DFT results

HSE06 run on wurtzite AlN, yttrium-for-aluminum substitution complexed with a nitrogen-site vacancy, charge -1, spin 1, about Cs symmetry, nucleus: N with 4 Al at 1.87 to 1.94 Å, 3.56 Å from the atom with the most spin, mean of 2 alike (remark: the ground state is unsure) finished: ¹⁴N isotropic hyperfine coupling constant = 13.7 MHz, dipolar hyperfine coupling T of ¹⁴N (A∥ = A_iso + 2T) = 1.27 MHz, ¹⁴N quadrupole coupling constant e²qQ/h = -0.22 MHz, asymmetry parameter η = 0.69, spin-up minus spin-down electron count in the atom's Voronoi cell = 0.064 electrons, net s-electron spin within the atom's projector augmented-wave sphere = 0.009 electrons
PBEsol on HSE06 geometries run on 4H-SiC (P6_3mc), chlorine-for-carbon substitution complexed with a vanadium-for-silicon substitution, 4H polytype, charge +3, spin 1/2, on the quasi-cubic site of C and the quasi-cubic site of Si, about Cs symmetry, nucleus: Si with 4 C at 1.85 to 1.94 Å and 1 V at 2.62 Å, 2.62 Å from the atom with the most spin, mean of 2 alike (remark: the isotropic part lacks core polarization) finished: ²⁹Si a_iso = -31.0 MHz, b(²⁹Si) (A∥ = a + 2b) = -1.05 MHz
PBEsol ΔSCF on HSE06+D3(BJ) geometries run on amorphous HfO2 film on a monolayer of WSe2, Se atom (bonded to 3 W at 2.49 to 2.52 Å; 3.0 Å from the defect's centre; 1.7 Å into the monolayer WSe2 from the interface) at an O dangling bond (backed by two Hf) with Cl in place of the O (charge 0; 0.9 Å into the amorphous HfO2 from the interface) in a stack (remark: atoms' shifts narrowly missed their lab check; one small model of the interface) finished: Se 3d core-level shift relative to the same atom in the defect-free structure = -0.17 eV, initial-state term of ΔEB(Se 3d) relative to the same atom in the defect-free model = -0.17 eV, Se 3d ΔBE, final-state part (with defect minus without, same atom) = 0.00 eV
r2SCAN+rVV10 run on hydroxylated monoclinic ZrO2(-111), with 4.5 bridging OH per nm², surface O atom (bonded to 3 Zr, and to Hf of the adsorbate; 0.6 Å below the adsorbate-free surface's top heavy atom) beside intact adsorbed HfBr4, coverage 0.75 per nm² (remark: a bond of the surface opens) finished: distance from O to its nearest bonded Zr neighbour = 2.24 Å, largest bonded O–Zr distance = 2.61 Å, surface–adsorbate O–Hf bond length = 2.08 Å
HSE06-D3(BJ)//r2SCAN+rVV10 run on a-SiO2 with 4.1 F atoms/nm², etch step (*O)2SiF2 + HF(g) + HF(g) → (*O)SiF3 + *OH + HF(g) (HF breaking the Si-O back bond, with a second HF as the proton's relay; once the site has reacted with 1 HF), Si site with initial bond lengths Si-F 1.56, 1.57 Å and Si-O 1.60, 1.60 Å, breaking the 1.60 Å bond, 1.45 nm² cell (remark: one edge is a state of the slab's back; one patch of a glass that a learned potential made; one site of one small amorphous model; the surface is metastable, as it has a lower form) finished: calculated Eg of the thin slab before reaction, surface states included = 7.67 eV, highest occupied level of the slab relative to the vacuum level before reaction = -9.83 eV, slab conduction band minimum (CBM) including surface states, relative to vacuum, before reaction = -2.16 eV, calculated thin-slab energy gap at the reaction saddle point, taking surface states into account = 7.67 eV, calculated electronic band gap of the thin slab model at the end of the step, including surface states, with any evolved gas removed = 7.71 eV, vacuum-referenced energy of the slab's highest occupied state after reaction and desorption of any volatile product = -9.67 eV
RPBE//rev-vdW-DF2 run on elementary step Ru(dmpd)2* → Ru(CH3C(CH)CHC(CH2)CH3)(dmpd)* + H* on NH-precovered Ru(0001) (3.8 NH/nm²), 1.59 nm² cell, dmpd: 2,4-dimethylpentadienyl finished: transition-state energy relative to that on the clean surface, both referenced to the gas phase = 0.78 eV
r²SCAN run on amorphous In-Zn oxide (In:Zn = 1:3), Zn atom (bonded to 5 O; 3.62 Å from the defect) at an O vacancy (charge +2; the missing O was bonded to 1 In and 3 Zn; nearest metals Zn at 2.3 Å, In at 2.3 Å, Zn at 2.6 Å, Zn at 2.7 Å and Zn at 2.7 Å) (remark: not checked against measurements; a learned potential made the glass; without the cell's charged background, about 0.2 eV higher per unit of positive charge; with the core hole its sign may differ) finished: initial-state Zn 1s core-level binding energy shift relative to the Zn average in the defect-free film = 0.16 eV, change in the atom's initial-state Zn 1s binding energy on introducing the defect = -0.06 eV
LDA run on cadmium-doped wurtzite ZnO (8.33% of cation sites), (0001)-oriented film at +2% biaxial strain, single Zn44Cd4O48 special quasirandom structure (remark: not checked against measurements) finished: cell length a = 3.282 Å, lattice parameter c = 5.073 Å
r2SCAN-D4//ωB97X-D3(BJ) run on post-reactive complex in the gas-phase abstraction reaction of O atoms with In(CH3)3 to give In(CH2)(CH3)2 and OH, in the S = 1 spin state (remark: not checked against measurements) finished: enthalpy relative to the separated reactants at 298 K = -185.7 kJ/mol
HSE06 run on interstitial oxygen close to the interface of SiO2 with the (11-20) face of 4H-SiC, 3.5 Å into the amorphous SiO2 from interface 1, bonded to 1 O + 1 Si at charge +1, bonded to 2 Si at charge -2, Fermi level at the VBM of 4H-SiC, against O2 molecules (remark: one site in one model; not converged with the cell's size; its depth differs with its charge; not checked against measurements) finished: formation energy, charge state -2 = 3.71 eV
r²SCAN run on ZrSi2 (Cmcm), potassium diffusing by the vacancy mechanism, replacing Si, paired with a vacancy on the Si sublattice, axis lengths c < a < b finished: QTAIM (Bader) net atomic charge of K at the saddle point = 0.54 e, transition-state potassium magnetic moment = 0 Bohr magnetons, V_rel (saddle point) = 14.9 Å3, shortest K-Si interatomic distance at the saddle point = 2.82 Å, shortest K-Zr interatomic distance at the saddle point = 2.86 Å
r²SCAN run on wurtzite ZnO (P6_3mc), arsenic-for-oxygen substitution, total spin moment of 1 μB in the +2 charge state and 2 μB in the +1 charge state, with a metastable structure in the +2 charge state (remark: one charge is never the lowest (negative U); one charge would lose its carrier to a band; such barriers missed their lab check, and real ones can be far lower) finished: Eb,p (classical, CC diagram, q = +1 before capture) = 0.29 eV